## Sc2AlBiO6 (R3)
MACE-MPA-0 (machine-learned potential) results
elastic tensor component C44: 66.74 GPa
highest Γ-point phonon frequency of the simulation cell: 644.4 cm⁻¹
excess enthalpy over a mechanical mixture of R3 Sc3BiO6 and R3 Al3BiO6: -12.62 meV per atom
Poisson's ratio (Voigt–Reuss–Hill average): 0.288
aggregate compressional wave velocity VP: 6.341 km/s
transverse acoustic velocity vT in polycrystalline form: 3.460 km/s

## La2Si3N4O3 (P-421m)
MACE-MPA-0 (machine-learned potential) results
elastic tensor component C44: 70.81 GPa
Poisson's ratio (Voigt–Reuss–Hill average): 0.280
aggregate compressional wave velocity VP: 7.352 km/s
transverse acoustic velocity vT in polycrystalline form: 4.061 km/s
Debye temperature from elastic wave velocities: 571.9 K

## Au6CdZrS6 (R3)
MACE-MPA-0+D3(BJ) (machine-learned potential) results
elastic tensor component C44: 15.81 GPa
highest Γ-point phonon frequency of the simulation cell: 350.7 cm⁻¹
Poisson's ratio (Voigt–Reuss–Hill average): 0.317
aggregate compressional wave velocity VP: 2.466 km/s
transverse acoustic velocity vT in polycrystalline form: 1.276 km/s
Debye temperature from elastic wave velocities: 149.1 K

## BiSb3Se6 (R3m)
PET-MAD-S 1.6+D3(BJ) (machine-learned potential) results
elastic tensor component C44: 23.12 GPa